When the reaction of H2O2 with SiHF-Si in aqueous solution (Si-Si bond oxidation, (100)-like edge of a Si10 cage cluster capped with H) (extra explicit H2O: 3, etchant: 1 mol/L, reaction type: multistep oxidation) is calculated with ωB97M-V/SMD//B3LYP-D4 (remark: this method missed its lab check), the gas-phase electronic contribution to the activation free energy at 25 °C is 23.5 kJ mol⁻¹, the continuum solvation correction ΔΔG_solv to the free-energy barrier at 25 °C is 7.0 kJ mol⁻¹, the ZPE contribution to ΔG‡ at 25 °C is -1.2 kJ mol⁻¹, the thermal contribution to the activation enthalpy (excluding zero-point energy) at 25 °C is -2.7 kJ mol⁻¹ and the entropy term (-TΔS) of the free energy barrier at 25 °C is 61.3 kJ mol⁻¹.

We ran DFT (PBEsol) on an ordered alloy formed by replacing 1 out of every 8 Si atoms with Ge in Si (silicon) (Fd-3m, No. 227) (charge-neutral Si7Ge cell with P-43m symmetry) and found that its average lattice constant a (per host unit cell) is 5.461 Å.

We ran ωB97X-D3(BJ) on the transition state of the gas-phase ligand metathesis of Ga(CH3)3 with SiCl4 yielding Ga(CH3)2Cl and SiCl3CH3 (reaction path with 2S+1 = 1) and found that its distance between the Si and C atoms of the bond being made is 2.33 Å and its Si–C Mayer bond order (forming bond) is 0.56.

We ran HSE06 ΔSCF on r²SCAN geometries on an O monovacancy (V_O) in monoclinic hafnium oxide (P21/c, No. 14) (charge +2, on the O site with 3 Hf at 2.04 to 2.14 Å, atom: Hf with 6 O at 2.02 to 2.19 Å, 2.3 Å from the defect) (remark: such values missed their lab check, which had only other elements; the frozen core may make Hf's shifts 10 to 20% too large) and found that its Hf 4f core-electron binding energy shift (ΔCEBE) relative to the pristine lattice is 0.64 eV.

When the gas-phase reaction MoH2Cp2 + SiH3NHSiH3 → MoH(N(SiH3)2)Cp2 + H2 (second reactant: a molecular model of an imide bridge; surface modeled: silicon nitride) is calculated with r²SCAN-D4//ωB97X-D3(BJ) (remark: not checked against measurements), the enthalpy of reaction at 298 K is 4.5 kJ mol⁻¹.

We ran optB88-vdW//rev-vdW-DF2 on Hf(HN(CH3)2)(N(CH3)2)2(NH) adsorbed on Hf/N-terminated HfN(100) (remark: the same calculation in rev-vdW-DF2 missed its lab check; the program warned about an electronic state) and found that its E_form using solid Hf and CH4, NH3 and H2 gases as references is -0.34 eV.

When the gas-phase ion-pair formation e⁻ + SnH2(OMe)2 → SnH2(OMe)⁻ + OCH3⁺ (rearranged) + e⁻ is calculated with r²SCAN-D4//ωB97X-D3(BJ) (remark: not checked against measurements), the thermodynamic energy threshold E_thr at 0 K is 8.40 eV.

When an In atom (bonded to 6 O; 2.67 Å from the defect) at interstitial H (charge -1; as H on metal; nearest metals Zn at 1.8 Å, In at 1.9 Å, Zn at 2.5 Å, In at 2.7 Å and Ga at 3.3 Å) in a-InGaZnO (In:Ga:Zn = 3:1:2) is calculated with HSE06 on r²SCAN geometries (remark: such values missed their lab check, which had only other elements; a learned potential made the glass; usually not the lowest form at this charge; includes a lasting rearrangement of the glass), the QCC C_Q for In-115 is 315 MHz.

We ran r2SCAN meta-GGA on wurtzite AlN containing 45.8 at.% scandium relative to total cations (unstressed single-domain crystal, disorder represented by a single Al26Sc22N48 quasirandom cell) and found that its stiffness tensor element c11 is 292 GPa, its stiffness tensor element c12 is 152 GPa, its stiffness tensor element c13 is 137 GPa, its stiffness tensor element c33 is 148 GPa and its stiffness tensor element c44 is 105 GPa.

We ran CCSD(T)//ωB97X-D3(BJ) on gaseous IrO2Cl (name: chlorodioxoiridium) (remark: not checked against measurements) and found that its vertical ionization potential is 10.52 eV, its ionization energy (adiabatic) is 10.41 eV, its vertical electron affinity (VEA) is 1.95 eV, its EA_ad is 2.51 eV and its first VDE of the corresponding monoanion is 2.97 eV.

When an F atom (bonded to 3 Mo of the surface) of the adsorbed product of the step WF5* → WF4* + F* (earlier: WF6 dissociates at its bond to F) on bare Mo(110) (coverage 0.89 per nm²) is calculated with r²SCAN ΔSCF on r²SCAN+rVV10 geometries (remark: not checked against measurements; the product may have lower forms), the F 1s binding energy shift relative to F bonded to W in gas-phase WF6 (work function of the adsorbate-free surface added) is -4.11 eV, the F 1s binding-energy shift excluding final-state relaxation, relative to F bound to W in gaseous WF6 and aligned to the vacuum level by adding the adsorbate-free work function is -0.90 eV and the electronic relaxation part of the work-function-corrected fluorine 1s XPS shift vs. F attached to W in WF6 vapour (Φ of the adsorbate-free surface added) is -3.21 eV.

We ran r²SCAN+rVV10 on Hf(NO3)4 adsorbed on a full inhibitor layer of acetic acid (bound by AcOH + NH2* → C2H3O2* + NH3; 4.3 per nm²) on amorphous Si3N4 with 4.3 NH2 and 4.3 NH per nm² (1.16 nm² cell) (remark: one patch of a glass that a learned potential made; the slab has a lower form) and found that its nearest-neighbour distance from the molecule's Hf to inhibitor O is 2.18 Å, its Hf height of the precursor above the pristine layer's top heavy atom is 1.4 Å and its q_Bader of the adsorbed molecule is -0.12 e.